[PBE] NbSSe, sheet, uniaxial strain εyy = +4.5%, y in-plane and ⊥ shortest lattice vector (remark: doubtful): electron work function = 5.77 eV